Simulation summary

## Au8Cd3 (C2/m), on the lattice of Au8Ag3
PET-OMat-S (machine-learned potential) results
Voigt–Reuss–Hill shear modulus: 22.41 GPa
VRH-averaged elastic modulus E: 63.78 GPa
Voigt-Reuss-Hill Poisson ratio ν_VRH: 0.423
longitudinal wave speed cL in a polycrystal: 3.221 km/s
polycrystalline transverse sound velocity: 1.179 km/s
elastic Debye temperature θD: 152.3 K

## LuBiO4 (P21/c), -0.5% uniaxial strain along [001]
HSE06 hybrid DFT results
cell length a: 7.705 angstrom
unit-cell edge length b: 5.380 angstrom
unit-cell parameter c: 7.626 angstrom
crystal density: 9.484 g/cc
mean nearest-neighbour (NN) spacing: 2.085 angstrom
distance from bismuth to the closest atom in its first coordination shell: 2.036 angstrom

## zeta-V4C3
r2SCAN+SOC results
density of states N(E) averaged over approximately EF ± 0.2 eV: 0.460 states/eV per atom

## PdPtSi2 (P4mm, no. 99), +1% uniaxial strain along [100], other dimensions held
HSE06 hybrid DFT results
density of states N(E) averaged over approximately EF ± 0.2 eV: 0.132 states/eV per atom
strain energy per atom: 0.851 meV/atom
applied uniaxial stress (σ > 0 for tension): 1.972 GPa

## Zn3HgSSe3 (Pm, no. 6)
PET-OMAD-S (machine-learned potential) results
cell volume per atom: 23 Å³/atom

## V2RuNi3 (P4/mmm, no. 123)
PET-OMat-S (machine-learned potential) results
bulk modulus B: 206 GPa

## TlUF6 (R-3, no. 148)
PBEsol+SOC results
largest atomic spin magnetic moment: 0.835 μ_B
maximum absolute site-resolved orbital moment m_orb: 0.949 μ_B

## Nb2WMoSe8 (Pmm2, no. 25), +2.25% uniaxial strain along [100]
r2SCAN+D3(BJ) results
longest Nb–X distance (X = first-shell neighbor): 2.590 angstrom
average strain perpendicular to the loading direction: -0.471 %

## Cs2NaScCl6 double perovskite (Fm-3m), on the lattice of Cs2NaTbCl6
PBEsol+U+D3(BJ) results
bulk modulus B: 16 GPa

## Au2TeBr6 (R-3, no. 148)
PBEsol+D3 results
theoretical minimum direct band gap: 1.263 eV

## Nb3Cr3Ge2 (R32, no. 155)
DFT (PBEsol) results
cell volume per atom: 14 Å³/atom

## PbGe2Si5 (Pmm2, no. 25)
GFN1-xTB (tight binding) results
remark: without LO-TO splitting
highest optical phonon frequency at Γ: 423 cm⁻¹